| Formula | System | Method | Remark | Result |
|---|---|---|---|---|
| gaseous InH3(OH2) | name: aquatrihydridoindium | G0W0@ωB97X-D3(BJ)//ωB97X-D3(BJ) | not checked against measurements | IE of occupied level 2, numbered from the top with degenerate levels merged 13.1 eV; IE of occupied level 3, numbered from the top with degenerate levels merged 14.8 eV; IE of occupied level 4, numbered from the top with degenerate levels merged 16.7 eV; IE of occupied level 5, numbered from the top with degenerate levels merged 20.4 eV; IE of occupied level 6, numbered from the top with degenerate levels merged 23.9 eV; IE of occupied level 7, numbered from the top with degenerate levels merged 34.0 eV |
| gaseous AlF | name: aluminium monofluoride | G0W0@ωB97X-D3(BJ)//ωB97X-D3(BJ) | not checked against measurements | IE of occupied level 2, numbered from the top with degenerate levels merged 14.7 eV; IE of occupied level 3, numbered from the top with degenerate levels merged 16.3 eV; IE of occupied level 4, numbered from the top with degenerate levels merged 35.7 eV |
| gaseous SnI4 | name: tin tetraiodide | G0W0@ωB97X-D3(BJ)//ωB97X-D3(BJ) | not checked against measurements | IE of occupied level 2, numbered from the top with degenerate levels merged 10.2 eV; IE of occupied level 3, numbered from the top with degenerate levels merged 10.6 eV; IE of occupied level 4, numbered from the top with degenerate levels merged 12.2 eV; IE of occupied level 5, numbered from the top with degenerate levels merged 15.9 eV; IE of occupied level 6, numbered from the top with degenerate levels merged 21.4 eV; IE of occupied level 7, numbered from the top with degenerate levels merged 22.3 eV |
| gaseous GaMe2(SiH3) | name: dimethyl(silyl)gallium | G0W0@ωB97X-D3(BJ)//ωB97X-D3(BJ) | not checked against measurements | IE of occupied level 2, numbered from the top with degenerate levels merged 10.0 eV; IE of occupied level 3, numbered from the top with degenerate levels merged 12.3 eV; IE of occupied level 4, numbered from the top with degenerate levels merged 13.8 eV; IE of occupied level 5, numbered from the top with degenerate levels merged 13.9 eV; IE of occupied level 6, numbered from the top with degenerate levels merged 17.6 eV; IE of occupied level 7, numbered from the top with degenerate levels merged 21.9 eV |
| gaseous InH2Me | name: dihydrido(methyl)indium | G0W0@ωB97X-D3(BJ)//ωB97X-D3(BJ) | not checked against measurements | IE of occupied level 2, numbered from the top with degenerate levels merged 10.4 eV; IE of occupied level 3, numbered from the top with degenerate levels merged 14.0 eV; IE of occupied level 4, numbered from the top with degenerate levels merged 14.1 eV; IE of occupied level 5, numbered from the top with degenerate levels merged 21.8 eV; IE of occupied level 6, numbered from the top with degenerate levels merged 24.3 eV; IE of occupied level 7, numbered from the top with degenerate levels merged 24.7 eV |
| gaseous AlCl2(NMe2) | name: dichloro(dimethylamido)aluminium | G0W0@ωB97X-D3(BJ)//ωB97X-D3(BJ) | not checked against measurements | IE of occupied level 2, numbered from the top with degenerate levels merged 11.9 eV; IE of occupied level 3, numbered from the top with degenerate levels merged 12.2 eV; IE of occupied level 4, numbered from the top with degenerate levels merged 12.3 eV; IE of occupied level 5, numbered from the top with degenerate levels merged 12.6 eV; IE of occupied level 6, numbered from the top with degenerate levels merged 12.7 eV; IE of occupied level 7, numbered from the top with degenerate levels merged 13.4 eV |
| gaseous AlMe2(CF3) | name: dimethyl(trifluoromethyl)aluminium | G0W0@ωB97X-D3(BJ)//ωB97X-D3(BJ) | not checked against measurements | IE of occupied level 2, numbered from the top with degenerate levels merged 11.1 eV; IE of occupied level 3, numbered from the top with degenerate levels merged 13.7 eV; IE of occupied level 4, numbered from the top with degenerate levels merged 14.4 eV; IE of occupied level 5, numbered from the top with degenerate levels merged 14.4 eV; IE of occupied level 6, numbered from the top with degenerate levels merged 14.4 eV; IE of occupied level 7, numbered from the top with degenerate levels merged 14.5 eV |
| gaseous SnMe3(OSiH3) | name: trimethyl(siloxo)tin | G0W0@ωB97X-D3(BJ)//ωB97X-D3(BJ) | not checked against measurements | IE of occupied level 2, numbered from the top with degenerate levels merged 10.4 eV; IE of occupied level 3, numbered from the top with degenerate levels merged 11.2 eV; IE of occupied level 4, numbered from the top with degenerate levels merged 12.9 eV; IE of occupied level 5, numbered from the top with degenerate levels merged 13.1 eV; IE of occupied level 6, numbered from the top with degenerate levels merged 14.2 eV; IE of occupied level 7, numbered from the top with degenerate levels merged 14.5 eV |
| gaseous Te(OH)2 | name: dihydroxotellurium | G0W0@ωB97X-D3(BJ)//ωB97X-D3(BJ) | not checked against measurements | IE of occupied level 2, numbered from the top with degenerate levels merged 11.8 eV; IE of occupied level 3, numbered from the top with degenerate levels merged 11.9 eV; IE of occupied level 4, numbered from the top with degenerate levels merged 13.4 eV; IE of occupied level 5, numbered from the top with degenerate levels merged 13.7 eV; IE of occupied level 6, numbered from the top with degenerate levels merged 15.6 eV; IE of occupied level 7, numbered from the top with degenerate levels merged 17.2 eV |
| gaseous Al(allyl)3 | name: tris(allyl)aluminium | G0W0@ωB97X-D3(BJ)//ωB97X-D3(BJ) | not checked against measurements | IE of occupied level 2, numbered from the top with degenerate levels merged 8.8 eV; IE of occupied level 3, numbered from the top with degenerate levels merged 9.2 eV; IE of occupied level 4, numbered from the top with degenerate levels merged 11.2 eV; IE of occupied level 5, numbered from the top with degenerate levels merged 12.4 eV; IE of occupied level 6, numbered from the top with degenerate levels merged 13.0 eV; IE of occupied level 7, numbered from the top with degenerate levels merged 13.4 eV |
| gaseous MgH(OEt) | name: ethoxohydridomagnesium | G0W0@ωB97X-D3(BJ)//ωB97X-D3(BJ) | not checked against measurements | IE of occupied level 2, numbered from the top with degenerate levels merged 10.7 eV; IE of occupied level 3, numbered from the top with degenerate levels merged 13.1 eV; IE of occupied level 4, numbered from the top with degenerate levels merged 13.9 eV; IE of occupied level 5, numbered from the top with degenerate levels merged 15.4 eV; IE of occupied level 6, numbered from the top with degenerate levels merged 15.7 eV; IE of occupied level 7, numbered from the top with degenerate levels merged 19.9 eV |
| gaseous TeMe2 | name: dimethyltellurium | G0W0@ωB97X-D3(BJ)//ωB97X-D3(BJ) | not checked against measurements | IE of occupied level 2, numbered from the top with degenerate levels merged 10.4 eV; IE of occupied level 3, numbered from the top with degenerate levels merged 11.5 eV; IE of occupied level 4, numbered from the top with degenerate levels merged 14.4 eV; IE of occupied level 5, numbered from the top with degenerate levels merged 14.9 eV; IE of occupied level 6, numbered from the top with degenerate levels merged 18.0 eV; IE of occupied level 7, numbered from the top with degenerate levels merged 22.5 eV |
| gaseous SnF4(PH3) | name: tetrafluoro(phosphine)tin | G0W0@ωB97X-D3(BJ)//ωB97X-D3(BJ) | not checked against measurements | IE of occupied level 2, numbered from the top with degenerate levels merged 14.3 eV; IE of occupied level 3, numbered from the top with degenerate levels merged 14.8 eV; IE of occupied level 4, numbered from the top with degenerate levels merged 16.0 eV; IE of occupied level 5, numbered from the top with degenerate levels merged 16.2 eV; IE of occupied level 6, numbered from the top with degenerate levels merged 18.6 eV; IE of occupied level 7, numbered from the top with degenerate levels merged 23.3 eV |
| gaseous GaH2Ph | name: dihydrido(phenyl)gallium | G0W0@ωB97X-D3(BJ)//ωB97X-D3(BJ) | not checked against measurements | IE of occupied level 2, numbered from the top with degenerate levels merged 10.2 eV; IE of occupied level 3, numbered from the top with degenerate levels merged 11.0 eV; IE of occupied level 4, numbered from the top with degenerate levels merged 12.2 eV; IE of occupied level 5, numbered from the top with degenerate levels merged 12.6 eV; IE of occupied level 6, numbered from the top with degenerate levels merged 13.3 eV; IE of occupied level 7, numbered from the top with degenerate levels merged 14.5 eV |
| gaseous TeH(NEt2) | name: (diethylamido)hydridotellurium | G0W0@ωB97X-D3(BJ)//ωB97X-D3(BJ) | not checked against measurements | IE of occupied level 2, numbered from the top with degenerate levels merged 8.7 eV; IE of occupied level 3, numbered from the top with degenerate levels merged 10.9 eV; IE of occupied level 4, numbered from the top with degenerate levels merged 12.3 eV; IE of occupied level 5, numbered from the top with degenerate levels merged 12.8 eV; IE of occupied level 6, numbered from the top with degenerate levels merged 13.2 eV; IE of occupied level 7, numbered from the top with degenerate levels merged 13.7 eV |